Task: estimate the r²SCAN with HSE06 band edges result for a phosphorus-on-gallium antisite in monoclinic Ga$_{2}$Ca$_{3}$P$_{4}$ [C2/c] (in the growth that favours it most) (remark: further charges may be stable).
Answer: defect formation energy at the valence band maximum (q = +2) 0.98 eV, defect formation energy at the valence band maximum (q = +1) 1.47 eV, defect formation energy at the valence band maximum (q = 0) 1.86 eV, defect formation energy at the valence band maximum (q = -1) 3.12 eV and defect formation energy at the valence band maximum (q = -2) 4.13 eV

Task: estimate the r²SCAN with HSE06 band edges result for interstitial H in Na2PtH6 [Fm-3m] (in equilibrium with the phases into which the crystal would decompose).
Answer: defect formation energy at the valence band maximum (q = +1) -1.09 eV, defect formation energy at the valence band maximum (q = 0) 2.06 eV and defect formation energy at the valence band maximum (q = -1) 5.85 eV

Q: What does r²SCAN+rVV10 with HSE06 band edges give for a nitrogen dopant on a tellurium site in cubic CdMg$_{3}$Te$_{4}$ [P$\bar{4}$3m] (in the growth that favours it most) (remark: further charges may be stable)?
A: The defect formation energy at the valence band maximum (q = +1) is 2.86 eV, the defect formation energy at the valence band maximum (q = 0) is 2.79 eV and the defect formation energy at the valence band maximum (q = -1) is 3.17 eV.

Q: What does r²SCAN with HSE06 band edges give for N on Si's site in Si2ON2 [Cmc21] (in the growth that favours it most)?
A: The defect formation energy at the valence band maximum (q = +1) is 8.33 eV, the defect formation energy at the valence band maximum (q = 0) is 10.38 eV, the defect formation energy at the valence band maximum (q = -1) is 13.74 eV, the defect formation energy at the valence band maximum (q = -2) is 17.47 eV and the defect formation energy at the valence band maximum (q = -3) is 22.05 eV.

Q: What does r²SCAN+rVV10 with HSE06 band edges give for a selenium-on-cadmium antisite in orthorhombic Cd$_{4}$SeS$_{3}$ [Pmn2$_{1}$] (site 4b at 0.24 0.66 0.98, in the growth that favours it most) (remark: further charges may be stable)?
A: The defect formation energy at the valence band maximum (q = +2) is 0.75 eV, the defect formation energy at the valence band maximum (q = +1) is 1.05 eV, the defect formation energy at the valence band maximum (q = 0) is 1.73 eV, the defect formation energy at the valence band maximum (q = -1) is 3.56 eV and the defect formation energy at the valence band maximum (q = -2) is 5.35 eV.

Task: estimate the r²SCAN with HSE06 band edges result for a carbon dopant on a phosphorus site in tetragonal ZnLaPO [P4/nmm] (in the growth that favours it most) (remark: further charges may be stable).
Answer: defect formation energy at the valence band maximum (q = 0) 2.88 eV and defect formation energy at the valence band maximum (q = -1) 3.35 eV

Q: What does r²SCAN+rVV10 with HSE06 band edges give for an interstitial hydrogen atom in SiS2-type BeCl$_{2}$ (in the growth that favours it most) (remark: further charges may be stable)?
A: The defect formation energy at the valence band maximum (q = +1) is -0.60 eV, the defect formation energy at the valence band maximum (q = 0) is 3.14 eV and the defect formation energy at the valence band maximum (q = -1) is 6.78 eV.

Task: estimate the r²SCAN with HSE06 band edges result for the gallium vacancy in orthorhombic AlGaZnO$_{4}$ [Imma] (in the growth that favours it most).
Answer: defect formation energy at the valence band maximum (q = -2) 9.36 eV and defect formation energy at the valence band maximum (q = -3) 12.34 eV

Task: estimate the r²SCAN with HSE06 band edges result for Ga on Mg's site in Mg2GaSbN4 [Pmn21] (in equilibrium with the phases into which the crystal would decompose).
Answer: defect formation energy at the valence band maximum (q = +1) -1.32 eV and defect formation energy at the valence band maximum (q = 0) 1.29 eV

Q: What does r²SCAN with HSE06 band edges give for C on P's site in InAl3P4 [P-43m] (in the growth that favours it most)?
A: The defect formation energy at the valence band maximum (q = 0) is 2.67 eV and the defect formation energy at the valence band maximum (q = -1) is 2.81 eV.

Q: What does r²SCAN+rVV10 with HSE06 band edges give for a selenium dopant on a tellurium site in orthorhombic Rb$_{2}$Te$_{3}$ [Pnma] (site 4c at 0.01 0.25 0.7, in the growth that favours it most)?
A: The defect formation energy at the valence band maximum (q = 0) is 0.10 eV, the defect formation energy at the valence band maximum (q = -1) is 1.66 eV and the defect formation energy at the valence band maximum (q = -2) is 2.65 eV.

Q: What does r²SCAN with HSE06 band edges give for an interstitial manganese atom in 3C-SiC [F$\bar{4}$3m] (in the growth that favours it most) (remark: further charges may be stable)?
A: The defect formation energy at the valence band maximum (q = +3) is 2.63 eV, the defect formation energy at the valence band maximum (q = +2) is 2.42 eV, the defect formation energy at the valence band maximum (q = +1) is 3.77 eV and the defect formation energy at the valence band maximum (q = 0) is 5.96 eV.